First-principles data

According to r2SCAN+rVV10, PbClF(001) on a ZnGa2O4(100) substrate has a shortest nearest-neighbor distance across the interface of 2.38 angstrom and an interface dipole potential of -0.411 eV.

At the r2SCAN+rVV10 level, NiGe(001) on an AlN(11-20) substrate shows a shortest nearest-neighbor distance across the interface of 1.94 angstrom and an interface dipole potential of 0.601 eV.

According to r2SCAN+rVV10, Nb2B3(010) on an AlN(11-20) substrate, lattice match 2 has a shortest nearest-neighbor distance across the interface of 2.24 angstrom and an interface dipole potential of 0.383 eV.

According to r2SCAN+rVV10, Hf5Si3(10-10) on a ZnSnF6(01-12) substrate has a shortest nearest-neighbor distance across the interface of 2.07 angstrom and an interface dipole potential of -2.45 eV.

According to r2SCAN+rVV10, P63/mmc Ru(10-10) on P4/nmm BiOCl(001) has a shortest nearest-neighbor distance across the interface of 2.39 angstrom and an interface dipole potential of 0.215 eV.

According to r2SCAN+rVV10, Fm-3m Pt(100) on P63mc InN(10-10), fit 3 has a shortest nearest-neighbor distance across the interface of 2.06 angstrom and an interface dipole potential of 1.08 eV.

According to r2SCAN+rVV10, PaIr3(100) on a BaZrO3(100) substrate has a shortest nearest-neighbor distance across the interface of 2.13 angstrom and an interface dipole potential of 1.73 eV.

According to r2SCAN+rVV10, Pnma Cr3C2(001) on Fm-3m CaTe(100) has a shortest nearest-neighbor distance across the interface of 2.70 angstrom and an interface dipole potential of 1.57 eV.

At the r2SCAN+rVV10 level, BaZrO3(110) on an Y3Al5O12(110) substrate shows a shortest nearest-neighbor distance across the interface of 1.75 angstrom.

According to r2SCAN+rVV10, In(101) on a cubic CuI(111)A substrate, lattice match 2 has a shortest nearest-neighbor distance across the interface of 2.66 angstrom and an interface dipole potential of -0.717 eV.

According to r2SCAN+rVV10, Fm-3m BaF2(110) on Cmcm La3TaO7(001) has a shortest nearest-neighbor distance across the interface of 2.04 angstrom.

At the r2SCAN+rVV10 level, Fe(110) on a BaF2(110) substrate shows a shortest nearest-neighbor distance across the interface of 2.14 angstrom and an interface dipole potential of 3.00 eV.

According to r2SCAN+rVV10, Pmmn Cu3Al(100) on F-43m BP(110) has a shortest nearest-neighbor distance across the interface of 2.10 angstrom and an interface dipole potential of -0.492 eV.

According to r2SCAN+rVV10, Pt(111) on a LuN(100) substrate has a shortest nearest-neighbor distance across the interface of 2.18 angstrom and an interface dipole potential of 2.59 eV.

At the r2SCAN+rVV10 level, cubic ZnS(110) on a ZnSiO3(100) substrate shows a shortest nearest-neighbor distance across the interface of 1.96 angstrom.

According to r2SCAN+rVV10, HfC(100) on a cubic ZnS(100) substrate has a shortest nearest-neighbor distance across the interface of 1.99 angstrom and an interface dipole potential of -0.635 eV.

At the r2SCAN+rVV10 level, TiSi2(010) (Cmcm) on a SrO(100) substrate, lattice match 2 shows a shortest nearest-neighbor distance across the interface of 1.79 angstrom.

At the r2SCAN+rVV10 level, ZrSi2(010) on an AlN(10-10) substrate, lattice match 2 shows a shortest nearest-neighbor distance across the interface of 2.17 angstrom and an interface dipole potential of 0.245 eV.

At the r2SCAN+rVV10 level, Pm-3m TbHg(100) on P63mc ZnO(10-10), fit 2 shows a shortest nearest-neighbor distance across the interface of 2.17 angstrom and an interface dipole potential of -0.997 eV.

At the r2SCAN+rVV10 level, Mo(110) on a ZnSiO3(110) substrate shows a shortest nearest-neighbor distance across the interface of 2.12 angstrom and an interface dipole potential of -0.783 eV.

According to r2SCAN+rVV10, Fm-3m Cu(111) on Fm-3m CeO2(111) has a shortest nearest-neighbor distance across the interface of 1.98 angstrom and an interface dipole potential of 0.439 eV.

At the r2SCAN+rVV10 level, RuO2(110) on a NaCl(100) substrate shows a shortest nearest-neighbor distance across the interface of 2.34 angstrom and an interface dipole potential of 1.01 eV.

According to r2SCAN+rVV10, Fm-3m TaC(100) on Fm-3m SrSe(100) has a shortest nearest-neighbor distance across the interface of 3.03 angstrom and an interface dipole potential of 0.989 eV.

According to r2SCAN+rVV10, Si(111) on a trigonal Pr2O3(0001) substrate, lattice match 2 has a shortest nearest-neighbor distance across the interface of 1.69 angstrom.